Calculated properties

[DFT (LDA)] As2 Ir1 Sc6(10-10) in P-62m, slab thickness = 6.3 Å: work function = 2.70 eV
[DFT (PBEsol)] Au2 Bi2 Sn1 in P2_1/m: bulk elastic modulus = 69 GPa